Calculated properties

bare Cu(100), ordered monolayer of the phosphonic acid C11H26NO3P (R-PO(OH)2 → RPO3H* + ½ H2, R = 11-aminoundecyl), 3.94 molecules per nm², 1 per cell by optB88-vdW on rev-vdW-DF2 geometries (remark: this kind of calculation missed its lab check; such changes were mostly too negative; noisy by about 0.05 eV) -> ΔWF upon coating -2.37 eV
bare Mo(110) surface, ordered monolayer of the carboxylic acid C8H8O2 (R-COOH → RCOO* + ½ H2, R = benzyl), areal density 4.77 nm⁻², 2-molecule supercell by optB88-vdW on rev-vdW-DF2 geometries (remark: not checked against measurements; a carboxylate has bent over, and binds through its carbon too) -> per-molecule reaction energy ΔE<sub>r</sub> (from the uncoated surface and gaseous reactant, ΔE<sub>r</sub> < 0 favorable) -2.85 eV
4H-SiC (P63mc), B on Si's site next to Be on Si's site, 4H polytype, charge -1, on the Si site with 4 C at 1.89 to 1.90 Å, atom: Be with 3 C at 1.80 Å, part of the defect by r2SCAN meta-GGA -> QTAIM atomic charge of Be in the ground state 1.63 e
hydrogen at an interstitial site near the junction of orthorhombic-phase Hf<sub>0.5</sub>Zr<sub>0.5</sub>O<sub>2</sub>(100) and amorphous SiO<sub>2</sub>, 2.3 Å into the orthorhombic Hf0.5Zr0.5O2 from interface 1, bonded to 1 O at charge +1, bonded to 1 Si at charge -1, Fermi level at the VBM of orthorhombic Hf0.5Zr0.5O2, against H2 molecules by HISS (remark: one site in one model; the H stays a proton, with its electrons on the stack's own atoms; not checked against measurements) -> E<sub>form</sub>(q = 0) 2.60 eV
amorphous In-Zn oxide (In:Zn = 2:1), O atom (bonded to 2 In and 2 Zn; 3.58 Å from the defect) at an O vacancy (charge +2; the missing O was bonded to 4 In; nearest metals In at 2.4 Å, In at 2.4 Å, In at 2.7 Å, In at 2.9 Å and Zn at 3.6 Å) by r2SCAN meta-GGA (remark: such values missed their lab check; a learned potential made the glass) -> C_Q(¹⁷O) 2.01 MHz, quadrupole asymmetry parameter η 0.17
ZnO, silver–nitrogen complex (Ag<sub>Zn</sub>–N<sub>O</sub>), charge +3, spin 1/2, about Cs symmetry, nucleus: Zn with 4 O at 1.91 to 2.00 Å, 4.39 Å from the atom with the most spin, mean of 2 alike by r2SCAN on HSE06 geometries -> ⁶⁷Zn quadrupolar coupling constant C<sub>Q</sub> -14.0 MHz, ∫(ρ↑ − ρ↓) dV over the atom's Voronoi cell -0.001 electrons
gaseous TiCl2(NEtMe), name: dichloro(ethylmethylamido)titanium by G0W0@ωB97X-D3(BJ)//ωB97X-D3(BJ) (remark: not checked against measurements) -> negative of the energy of occupied level 19 relative to vacuum, counted from the highest, degenerate levels grouped 24.4 eV, negative of the energy of occupied level 20 relative to vacuum, counted from the highest, degenerate levels grouped 27.9 eV
cubic Y<sub>2</sub>O<sub>3</sub> (Ia-3, No. 206), germanium–nitrogen complex (Ge<sub>Y</sub>–N<sub>O</sub>), charge -1, spin 1/2, on the Y site with 6 O at a mean 2.28 Å, about C1 symmetry, nucleus: N with 1 Ge at 1.82 Å and 3 Y at 2.30 to 2.41 Å, part of the defect, 1.82 Å from the atom with the most spin by r2SCAN on HSE06 geometries (remark: this charge is never the stable one) -> ¹⁴N quadrupole coupling constant e²qQ/h 2.17 MHz, ∫(ρ↑ − ρ↓) dV over the atom's Voronoi cell 0.161 electrons
diamond-cubic Ge (Fd-3m), As on Ge's site next to a vacancy of Ge, at the measured lattice, charge 0, spin 1/2, about Cs symmetry, nucleus: As with 3 Ge at 2.48 Å, part of the defect, 3.62 Å from the atom with the most spin by DD-PBE0 on HSE06 geometries (remark: probably depends on the cell's size; sensitive to the k-mesh; rough, as it's sensitive to the k-mesh; the isotropic part lacks core polarization) -> A<sub>iso</sub>(⁷⁵As) 0.49 MHz, ⁷⁵As anisotropic hyperfine constant b (A∥ = a + 2b) -0.27 MHz
unsupported 8-cation-layer (101) slab cleaved from ferroelectric o-ZrO<sub>2</sub> (Pca21), polar c axis, 1 HCl adsorbed on each surface per 37 Å² cell, surfaces labeled by the as-cut polarization by PBEsol on r2SCAN+rVV10 geometries (remark: not checked against measurements; the film left that phase as it relaxed, and what it became depends on the search; sensitive to the arrangement of H) -> E<sub>vac</sub>(P+ face) − E<sub>vac</sub>(P− face) 0.06 eV
a single Os adatom at a B step (with a triangular microfacet) of Os(0001) by transition-state theory on r2SCAN+rVV10 (remark: this method missed its lab check on barriers) -> Γ<sub>edge</sub> per path for hops along the step foot at 25 °C 2.2e-05 s⁻¹, Γ<sub>edge</sub> per path for hops along the step foot at 100 °C 0.048 s⁻¹, Γ<sub>edge</sub> per path for hops along the step foot at 250 °C 310 s⁻¹, Γ<sub>edge</sub> per path for hops along the step foot at 400 °C 40000 s⁻¹
clean Ru(0001) surface, surface Ru atom (bonded to H and 9 Ru, and to C of the adsorbate; level with the adsorbate-free surface's top heavy atom; one of 4 alike) beside intact adsorbed HfCp2Me2, at a coverage of 0.99/nm² by r2SCAN+rVV10 (remark: partly dissociated, with a bond stretched by over 18%) -> interatomic distance between bonded Ru and H atoms 1.92 Å, minimum Ru–Ru bond length 2.58 Å, longest Ru–Ru bond length 2.74 Å, Ru–C bond length to the adsorbate 2.34 Å